First-principles data

According to SG4, F5K2Sc [#123] has a formation enthalpy of -3.30 eV/atom.

According to DFT (r2SCAN), AgGaPd2 [#123] has a formation enthalpy of -0.46 eV/atom.

According to PET-OMat-S (machine-learned potential), Mo2TaW [#65] has a formation enthalpy of -0.07 eV/atom.

At the DFT (PBEsol) level, Ag2SrTe2 [#139] shows a formation enthalpy of -0.66 eV/atom.

According to TM, NbRuRhCu [Pmmm] has a formation enthalpy of -0.23 eV/atom.

According to DFT-LDA, Cs2MgTe4Ti [#121] (remark: doubtful: it includes the strain energy of another functional's geometry) has a formation enthalpy of -0.86 eV/atom.

According to HSE06+D3(BJ), InAt3 [C2/m] has a formation enthalpy of -0.71 eV/atom.

At the hybrid DFT (HSE06) level, Ba2GeNi [#160] shows a formation enthalpy of -0.39 eV/atom.

At the DFT-LDA level, In2Na4PSb [#38] (remark: doubtful: it includes the strain energy of another functional's geometry) shows a formation enthalpy of -0.16 eV/atom.

According to hybrid DFT (HSE06), Y2AuZn [P4/mmm] has a formation enthalpy of -0.66 eV/atom.

At the DFT-LDA level, BiNi6Sb [#65] shows a formation enthalpy of -0.02 eV/atom.

According to vdW-DF3-opt2, CuHfTi [#129] has a formation enthalpy of -0.15 eV/atom.

At the vdW-DF-C09 level, Cd3HgSe6Zn2 [#1] (remark: doubtful: it includes the strain energy of another functional's geometry) shows a formation enthalpy of -0.49 eV/atom.

According to DFT (r2SCAN), PtS3Se3Zr2 [#156] (remark: doubtful: it includes the strain energy of another functional's geometry) has a formation enthalpy of -1.27 eV/atom.

According to r2SCAN+SOC, LiSSeY [#35] has a formation enthalpy of -2.02 eV/atom.

According to DFT-LDA, SrIr2As2 [I4/mmm] (remark: doubtful: it includes the strain energy of another functional's geometry) has a formation enthalpy of -0.60 eV/atom.